First-principles data

compound, space group, system, functional, remark, result
strontium yttrium platinum phosphide (SrYPt2P2), P-3m1, "(11-20)-oriented surface, 4.1 Å slab", r²SCAN+SOC, -, density of states within about 0.2 eV of the Fermi energy 0.353 states/eV per atom
cobalt nickel silicide (Co3NiSi2), Pmn21, -, HISS, "doubtful: the cells may be in different spin or electronic states, so their differences needn't come from the stated change", density of states within about 0.4 eV of the Fermi energy 0.237 states/eV per atom; spin polarization around the Fermi energy -6.24 %; largest single-site spin moment (m_max) 1.560 μ_B
Ta2WPt, Ama2, -, BEEF-vdW, -, ΔE_f -0.24 eV/atom
C11b Ti2Pd(101) surface, -, 8.8 Å slab, r²SCAN+SOC, doubtful: it includes the strain energy of another functional's geometry, surface formation energy 2.22 J m⁻²
magnesium indium hafnium oxide (MgIn2HfO6), R3, "neutral Mg vacancy, supercell of 40 atoms", DFT (PBEsol), -, net magnetic moment of the simulation cell (spin only) 2 μ_B; largest single-site spin moment (m_max) 0.300 μ_B
A15 Cr3Pt, -, -, DFT (PBEsol), -, density of states within about 0.4 eV of the Fermi energy 1.368 states/eV per atom
intermetallic Ba6Mg5Ag(010) surface, Cmmm, 9.0 Å slab, DFT (PBEsol), doubtful, density of states within about 0.2 eV of the Fermi energy 1.147 states/eV per atom
In5GaP5As, Pmm2, "neutral P vacancy (site 4 of 5), 24-atom supercell, referenced to the pure elements", DFT (PBEsol), doubtful, E_form 2.53 eV
intermetallic NiAgCu2In8, C222, "Co-for-Cu substitution (next to 8 In and 2 Ni), substitution level 1/6", MACE-MPA-0 (machine-learned potential), -, ΔE_sub 0.10 eV
HfZr2CN2(110) surface, I4/mmm, 9.1 Å slab, r2SCAN meta-GGA, -, surface formation energy 1.62 J m⁻²
iridium silicide (Ir2Si), Pnma, -, HSEsol, -, density of states within about 0.4 eV of the Fermi energy 0.313 states/eV per atom
Cu2TeBr6, R-3, "2D form, N = 2 layers", HISS, -, calculated min. direct gap 2.993 eV; hole effective mass (harmonic mean over directions) 2.342 m_e
NbVSn2S6Se2, Cm, -, HSE06 hybrid DFT, doubtful: it includes the strain energy of another functional's geometry, ΔE_f -0.71 eV/atom
ScBi2Se2S2Cl, Cm, -, DFT-LDA, doubtful: it includes the strain energy of another functional's geometry, ΔH_mix relative to ScBi2S4Cl (C2/m) and ScBi2Se4Cl (C2/m) 4.935 meV per atom
zirconium tantalum aluminum carbide (Zr3Ta2AlC2), P3m1, "neutral Zr vacancy (site 3 of 3), supercell of 32 atoms", DFT (PBEsol), -, density of states within about 0.4 eV of the Fermi energy 0.615 states/eV per atom
calcium yttrium arsenide (CaY2As2), P4/mbm, "(101)-oriented surface, 10.5 Å slab", r²SCAN+SOC, doubtful: it includes the strain energy of another functional's geometry, surface formation energy 1.28 J m⁻²
Al3GaSb3As, R3m, -, DFT (PBEsol), -, K_0 57 GPa
intermetallic TiAg4, Immm, -, DFT (PBEsol), doubtful: it relaxed to a cell whose proportions differ from the given one's by over 8%, Debye temperature Θ_D from the average sound velocity 277.4 K
intermetallic Sr2Ga3(100) surface, Fdd2, 13.0 Å slab, SG4, -, workfunction 2.47 eV
calcium cadmium iodide (Ca2CdI6), P-31m, "2D form, N = 2 layers", HSE06+D3, -, average nearest-neighbor distance 3.051 Å; geometric thickness (center to center of the outermost atoms) 10.65 Å; average interlayer spacing 7.161 Å
copper antimonide (Cu5Sb), C2/m, "(010)-oriented surface, 5.6 Å slab", SevenNet-0 (machine-learned potential), -, surface formation energy 1.00 J m⁻²
intermetallic TaFe2Ni9, P4/mmm, "neutral Ni vacancy (site 2 of 4), supercell of 48 atoms", N12, -, density of states within about 0.4 eV of the Fermi energy 0.859 states/eV per atom; spin polarization around the Fermi energy -49.79 %; net magnetic moment of the simulation cell (spin only) 35.7 μ_B; largest single-site spin moment (m_max) 2.915 μ_B
palladium gallium telluride (Pd8GaTe2), P-1, -, rev-vdW-DF2, doubtful: it includes the strain energy of another functional's geometry, ΔE_f -0.25 eV/atom
intermetallic Ti3AuAl2(010) surface, Cmmm, 5.9 Å slab, r²SCAN+SOC, -, workfunction 4.07 eV